Task: estimate the SCAN+rVV10 result for AgInSe<sub>2</sub>SnTe<sub>2</sub> [P1, #1].
Answer: average volume per atom 30.9 Å³/atom